With r2SCAN, we obtain for the (0001) face of Fe6Ge6Sc (P6/mmm, no. 191) (a half-occupied layer of Ge termination above Ge) a magnetization integrated within the sphere around each topmost Fe atom of 2.73 μB.
Calculations on Se_Zn in CdSe2Zn (I-42d, no. 122) (defect formation energy minimized over growth conditions) with r2SCAN+rVV10 with HSE06 band edges yield a defect formation energy ΔHD,q (q = +2, EF = EV) of 0.91 eV, a defect formation energy ΔHD,q (q = +1, EF = EV) of 1.09 eV, a defect formation energy ΔHD,q (q = 0, EF = EV) of 1.63 eV, a defect formation energy ΔHD,q (q = -1, EF = EV) of 3.33 eV and a defect formation energy ΔHD,q (q = -2, EF = EV) of 5.08 eV.
With r2SCAN+rVV10 with HSE06 band edges, we obtain for H_i in Ag2Se3Sn (Imm2, no. 44) a charge-state transition level (+/0) referenced to the VBM of 0.05 eV and a donor ionization energy (+/0) of 0.06 eV.
Calculations on Au_i in AuS2Y (R-3m, no. 166) with r2SCAN+rVV10 with HSE06 band edges yield an unpaired electron count at charge +1 of 0.00, an unpaired electron count at charge 0 of 1 and an unpaired electron count at charge -1 of 0.00.
Calculations on the (101) surface of RbNaO (P4/nmm) (ending in Rb over Na) with r2SCAN yield a surface energy of 0.39 J m-2.
Calculations on Ga_Al in CuPt-ordered AlAs2Ga (defect formation energy minimized over growth conditions) with r2SCAN with HSE06 band edges yield a defect formation energy ΔHD,q (q = 0, EF = EV) of -0.02 eV.
Calculations on a random alloy of Ba1.786Sr0.214In2O5 (Ima2) with r2SCAN yield a V/N of 16.9 Å³ per atom.
With r2SCAN+rVV10, we obtain for the (001) surface of MgCl2·H2O (Pnma) (ending in H over O) a vertical relaxation of surface hydrogen (negative towards the centre of the slab) of -0.10 angstrom.
With r2SCAN, we obtain for the (10-11) surface of Ni7B3 (P63mc) (ending in Ni over Ni4B2) a work function Φ of 4.90 eV.
Calculations on diffusion of interstitial W in gallium monoarsenide (q=+2, unpaired electrons: 2) with r2SCAN (remark: The search reached its limit of time before it had tried every likely hop, so a lower path is likelier than usual; If the spin changes on the way, to 4 unpaired electrons, the barrier in r2SCAN could be as low as 1.17 eV; If the spin changes on the way, to 4 unpaired electrons, the barrier in HSE06 could be as low as 1.24 eV) yield a three-dimensional migration energy of 1.38 eV.
With r2SCAN+rVV10 with HSE06 band edges, we obtain for H_i in Ga2Se4Te (I4/m, no. 87) (defect formation energy minimized over growth conditions) a defect formation energy ΔHD,q (q = +1, EF = EV) of 0.36 eV, a defect formation energy ΔHD,q (q = 0, EF = EV) of 1.70 eV and a defect formation energy ΔHD,q (q = -1, EF = EV) of 3.10 eV.
Calculations on the (010) surface of Zn5Te4S (Imm2) (ending in Te over Zn and Zn, from the bulk band edges) with HSE06 yield an electron affinity (EA) of 3.54 eV.
With r2SCAN+rVV10 with HSE06 band edges, we obtain for Br_Cl in Cl2NbSe2 (P-1, no. 2) (Wyckoff 2i, x = 0.16, y = 0.99, z = 0.78, growth conditions giving the defect its lowest formation energy) (remark: further charges may be stable) a midgap formation energy of 0.43 eV.
With r2SCAN with HSE06 band edges, we obtain for interstitial Ti in TiGe2O6 (C2/c) (remark: further charges may be stable) a ZPL of the conduction-band-to-defect transition (initial charge state +4) of 3.03 eV, a lattice reorganization energy λ (e⁻ capture, initial q = +4) of 0.83 eV, an average phonon energy for electron capture in charge state +4 of 66 meV, a HR factor S, lower limit (e⁻ capture, charge state +4) of 12.7, a configuration-coordinate crossing-point barrier for electron capture by the +4 charge state of 1.44 eV and a peak emission energy Eem for electron capture at charge +4 (if radiative) of 2.19 eV.
Calculations on the (110) face of Fe4NdSb12 (Im-3, no. 204) (2 Sb termination above Fe2Sb2) with r2SCAN yield a work function Φ of 4.61 eV.
Calculations on GdAt2Cl (C2/m) with HSE06 yield a calculated bandgap in the monolayer limit of 3.66 eV.
Calculations on the (001) face of scandium monosilicide (Pnma, no. 62) (Sc termination above Si) with r2SCAN yield a work function Φ of 3.65 eV.
Calculations on Zn_Sn in BaS4SnZn (Fdd2, no. 43) (Wyckoff position 16b at (0.07, 0.38, 0.29), most favourable chemical potential limit for the defect) with r2SCAN+rVV10 with HSE06 band edges (remark: further charges may be stable) yield a defect formation energy ΔHD,q (q = +3, EF = EV) of 1.11 eV, a defect formation energy ΔHD,q (q = +2, EF = EV) of 0.82 eV, a defect formation energy ΔHD,q (q = +1, EF = EV) of 1.38 eV, a defect formation energy ΔHD,q (q = 0, EF = EV) of 1.86 eV, a defect formation energy ΔHD,q (q = -1, EF = EV) of 3.21 eV and a defect formation energy ΔHD,q (q = -2, EF = EV) of 5.07 eV.
Calculations on Te_i in tetradymite-type Bi2SeTe2 (defect formation energy minimized over growth conditions) with r2SCAN+rVV10 with HSE06 band edges yield a defect formation energy ΔHD,q (q = +4, EF = EV) of 0.49 eV, a defect formation energy ΔHD,q (q = +3, EF = EV) of 1.14 eV, a defect formation energy ΔHD,q (q = +1, EF = EV) of 1.65 eV and a defect formation energy ΔHD,q (q = 0, EF = EV) of 2.08 eV.
With HSE06, we obtain for As on Ge's site next to a vacancy of O in rutile GeO2 (P42/mnm) a binding energy Eb (Fermi level at the valence band maximum, energy cost of separating the pair) of -0.80 eV, a binding energy Eb (Fermi level in the middle of the gap, energy cost of separating the pair) of -0.05 eV, a binding energy Eb (Fermi level at the conduction band minimum, energy cost of separating the pair) of 1.43 eV and a binding energy Eb (neutral pair from neutral constituents, energy cost of separating the pair) of 1.54 eV.
With r2SCAN+rVV10 with HSE06 band edges, we obtain for V_Sc in InS3Sc (Cmc21, no. 36) (defect formation energy minimized over growth conditions) (remark: further charges may be stable) a midgap formation energy of 1.88 eV.
Calculations on the (01-12) face of AuO2Sc (R-3m, no. 166) (O termination above AuSc) with r2SCAN yield a surface energy of 0.82 J m-2.
Calculations on Mn on In's site in AgIn5S8 (F-43m) (site 16e at 0.63 0.63 0.63) with r2SCAN with HSE06 band edges yield a charge-state transition level (+/0) referenced to the VBM of 0.73 eV and a donor ionization energy (+/0) of 0.22 eV.
Calculations on the (11-20) face of BGe2Ru3Sc3 (P-62m, no. 189) (2 Ru termination above Ge2B and, on the other side, Ru termination above 2 Sc) with r2SCAN yield a surface energy γ̄ (mean of top and bottom surfaces) of 2.11 J m-2 and a mean direction-averaged surface stress (tensile positive) of 1.5 N/m.